Q: What does PBE+rVV10L give for VCoSi [F-43m, cubic]?
A: The computed band gap is 0.56 eV.